Simulation summary

Formula & System & Theory & Remark & Result \\
\hline
gaseous CF3S & - & ωB97M-V//ωB97X-D3(BJ) & not checked against measurements & adiabatic electron affinity 3.33 eV \\
gaseous HfCp & name: (cyclopentadienyl)hafnium & B2GP-PLYP-D3(BJ)//ωB97X-D3(BJ) & not checked against measurements; spin-contaminated; more diffuse functions might bind the anion more & adiabatic electron affinity 0.29 eV; anion vertical detachment energy 0.26 eV \\
gaseous Hf(OiPr)4 & name: tetraisopropoxohafnium & ωB97M-V//ωB97X-D3(BJ) & not checked against measurements; the ion is at best metastable & adiabatic electron affinity -0.67 eV; anion vertical detachment energy 1.48 eV \\
gaseous MoO(acac)2 & name: bis(acetylacetonato)oxomolybdenum & r2SCAN-D4//ωB97X-D3(BJ) & not checked against measurements; a ground state's spin is unsure & adiabatic electron affinity 1.25 eV; anion vertical detachment energy 1.21 eV \\
gaseous IrO(OH)2 & name: dihydroxooxoiridium & PBE0-D3(BJ)//ωB97X-D3(BJ) & not checked against measurements; a ground state's spin is unsure & adiabatic electron affinity 1.61 eV; anion vertical detachment energy 2.79 eV \\
gaseous Ga(Me-amd) & name: (N,N'-dimethylacetamidinato)gallium & r2SCAN-D4//ωB97X-D3(BJ) & not checked against measurements; the ion is at best metastable; a dipole-bound anion wouldn't show in this basis & adiabatic electron affinity (the anion is rearranged) -0.08 eV \\
gaseous C6F5 & name: pentafluorophenyl radical & r2SCAN-D4//ωB97X-D3(BJ) & this method's mean absolute error is over its lab check's limit & adiabatic electron affinity 2.99 eV \\
gaseous AlH3(OMe2) & name: (dimethyl ether)trihydridoaluminium & ωB97M-V//ωB97X-D3(BJ) & not checked against measurements; the ion is at best metastable; a dipole-bound anion wouldn't show in this basis & adiabatic electron affinity (the anion is in loosely held pieces) -0.52 eV \\
gaseous InCp & name: (cyclopentadienyl)indium & CCSD(T)//ωB97X-D3(BJ) & not checked against measurements; more diffuse functions might bind the anion more; the ion is at best metastable & adiabatic electron affinity (the anion is rearranged) -0.23 eV; anion vertical detachment energy (the anion is rearranged) 0.15 eV \\
gaseous RuF5 & name: ruthenium pentafluoride & B2GP-PLYP-D3(BJ)//ωB97X-D3(BJ) & not checked against measurements; a ground state's spin is unsure & adiabatic electron affinity 4.63 eV \\
gaseous [LiCl]2 & name: lithium chloride dimer & CCSD(T)//ωB97X-D3(BJ) & not checked against measurements; the ion is at best metastable & adiabatic electron affinity (the anion is rearranged) 0.13 eV; anion vertical detachment energy (the anion is rearranged) 1.38 eV \\
gaseous TaCl3(dmp) & name: trichloro(3-dimethylaminopropyl)tantalum & ωB97M-V//ωB97X-D3(BJ) & not checked against measurements & adiabatic electron affinity 1.18 eV \\
gaseous FeH(CO)2 & name: dicarbonylhydridoiron & ωB97M-V//ωB97X-D3(BJ) & not checked against measurements; unsure, as CCSD(T) disagrees; a ground state's spin is unsure; spin-contaminated & adiabatic electron affinity 1.48 eV \\
gaseous SiFBr3 & name: tribromofluorosilane & CCSD(T)//ωB97X-D3(BJ) & not checked against measurements & adiabatic electron affinity 1.00 eV; anion vertical detachment energy 2.76 eV \\
gaseous Ga(CH2tBu)Cl & name: chloro(neopentyl)gallium & ωB97M-V//ωB97X-D3(BJ) & not checked against measurements & adiabatic electron affinity 1.93 eV \\
gaseous 4-NCC6H4NH2 & name: 4-aminobenzonitrile & r2SCAN-D4//ωB97X-D3(BJ) & this method's mean absolute error is over its lab check's limit; more diffuse functions might bind the anion more; the ion is at best metastable; a dipole-bound anion wouldn't show in this basis & adiabatic electron affinity -0.10 eV \\
gaseous SF3Cl & name: chlorotrifluorosulfur & PBE0-D3(BJ)//ωB97X-D3(BJ) & this method's mean absolute error is over its lab check's limit & adiabatic electron affinity 2.38 eV \\
gaseous SiH3(OPh) & name: (phenoxy)silane & PBE0-D3(BJ)//ωB97X-D3(BJ) & not checked against measurements; the ion is at best metastable & adiabatic electron affinity -0.55 eV; anion vertical detachment energy 1.44 eV \\
gaseous GeMe2F2 & name: difluorodimethylgermane & B2GP-PLYP-D3(BJ)//ωB97X-D3(BJ) & not checked against measurements; the ion is at best metastable; a dipole-bound anion wouldn't show in this basis & adiabatic electron affinity -0.29 eV \\
gaseous BCl2(OSiH3) & name: dichloro(siloxy)borane & r2SCAN-D4//ωB97X-D3(BJ) & not checked against measurements; the ion is at best metastable & adiabatic electron affinity 0.21 eV; anion vertical detachment energy 1.81 eV \\
gaseous Si(iBu)F2 & name: difluoro(isobutyl)silicon & CCSD(T)//ωB97X-D3(BJ) & - & adiabatic electron affinity 1.72 eV \\
gaseous WBr & name: tungsten monobromide & CCSD(T)//ωB97X-D3(BJ) & not checked against measurements; includes a large, rough spin-orbit shift; a ground state's spin is unsure & adiabatic electron affinity 1.73 eV; anion vertical detachment energy 1.78 eV \\
gaseous SiF3(NHMe) & name: trifluoro(methylamino)silane & CCSD(T)//ωB97X-D3(BJ) & not checked against measurements; the ion is at best metastable; a dipole-bound anion wouldn't show in this basis & adiabatic electron affinity -0.92 eV \\
gaseous Si(nPr)Cl & name: chloro(propyl)silicon & PBE0-D3(BJ)//ωB97X-D3(BJ) & this method's mean absolute error is over its lab check's limit & adiabatic electron affinity 1.03 eV \\
gaseous Si(CF3)F & name: fluoro(trifluoromethyl)silicon & CCSD(T)//ωB97X-D3(BJ) & - & adiabatic electron affinity 1.38 eV \\
gaseous GeMe3(acac) & name: (acetylacetonato)trimethylgermane & B2GP-PLYP-D3(BJ)//ωB97X-D3(BJ) & not checked against measurements; the ion is at best metastable & adiabatic electron affinity -0.07 eV; anion vertical detachment energy 0.47 eV \\
gaseous SiH3(StBu) & name: (tert-butanethiolato)silane & PBE0-D3(BJ)//ωB97X-D3(BJ) & not checked against measurements; the ion is at best metastable & adiabatic electron affinity -0.47 eV; anion vertical detachment energy 1.13 eV \\
gaseous SiMeF2 & name: difluoro(methyl)silicon & ωB97M-V//ωB97X-D3(BJ) & - & adiabatic electron affinity 1.71 eV \\
gaseous AsH2(OMe) & name: methoxyarsine & PBE0-D3(BJ)//ωB97X-D3(BJ) & not checked against measurements; the ion is at best metastable & adiabatic electron affinity -0.29 eV; anion vertical detachment energy 0.73 eV \\
gaseous StBu & name: tert-butanethiyl radical & PBE0-D3(BJ)//ωB97X-D3(BJ) & this method's mean absolute error is over its lab check's limit & adiabatic electron affinity 1.92 eV \\
gaseous CF3CHFCF3 & name: 1,1,1,2,3,3,3-heptafluoropropane & PBE0-D3(BJ)//ωB97X-D3(BJ) & not checked against measurements & adiabatic electron affinity (the anion is much stretched) 0.18 eV; anion vertical detachment energy (the anion is much stretched) 3.32 eV \\
gaseous SnMe3(GeH3) & name: (germyl)trimethyltin & PBE0-D3(BJ)//ωB97X-D3(BJ) & not checked against measurements; the ion is at best metastable & adiabatic electron affinity -0.08 eV; anion vertical detachment energy 1.14 eV \\